First-principles data

When one impact of a neutral 25 eV Ar atom on Si(100)-2×1 fully covered by H-Si-Si-H dimers (incident along the normal, aimed at a point 0.1 Å from the middle of the widest gap between the top atoms, on a line that passes 1.91 Å from Si 1.2 Å below the top and 0.15 Å from Si 2.5 Å below the top, slab at 0 K, depths below the host's highest atom, negative above it) is calculated with r2SCAN molecular dynamics (remark: one trajectory, not a mean), the substrate kinetic energy E$_k$ at 1.2 fs is 0.00 eV, the substrate kinetic energy E$_k$ at 7.1 fs is 0.00 eV, the substrate kinetic energy E$_k$ at 13 fs is 0.01 eV, the substrate kinetic energy E$_k$ at 19 fs is 0.01 eV, the substrate kinetic energy E$_k$ at 25.1 fs is 0.05 eV and the substrate kinetic energy E$_k$ at 31.6 fs is 0.50 eV.

When one impact of a neutral 6.8 eV Xe atom on clean Pt(111) surface (approach at 45° from perpendicular, extrapolated incoming path passing two first-layer Pt atoms at 1.30 and 0.93 Å, target temperature 0 K, depth increasing inward from the highest host atom) is calculated with r2SCAN molecular dynamics (remark: one trajectory, not a mean), the substrate kinetic energy E$_k$ at 1.3 fs is 0.00 eV, the substrate kinetic energy E$_k$ at 24 fs is 0.00 eV, the substrate kinetic energy E$_k$ at 44.4 fs is 0.00 eV, the substrate kinetic energy E$_k$ at 64.9 fs is 0.00 eV, the substrate kinetic energy E$_k$ at 85.6 fs is 0.01 eV and the substrate kinetic energy E$_k$ at 107.5 fs is 0.10 eV.

When one impact of a neutral 8 eV He atom on bare W(100) (incident along the normal, on a line that passes 0.70 Å from W at the top and 1.57 Å from W 1.5 Å below the top, slab at 0 K, depths below the host's highest atom, negative above it) is calculated with r2SCAN molecular dynamics (remark: one trajectory, not a mean), the substrate kinetic energy E$_k$ at 96.1 fs is 0.13 eV.